{"compound": "gaseous LaI3", "system": "name: lanthanum triiodide", "method": "ωB97X-D3(BJ)", "lanthanum–iodine distance (centre to ligand) [angstrom]": 2.904, "angle between two La–I bonds [deg]": 120}